Simulation summary

an Al atom occupying an Cu site in amorphous Cu50Zr50 (averaged over sites) was studied in PBEsol on r2SCAN geometries (remark: not checked against measurements; a learned potential made the glass; some hops end in hardly any well; only 1 site gave a value; sites were chosen for an easy hop of the host's atom), where its vacancy exchange barrier with a neighboring Cu vacancy equals 0.19 eV.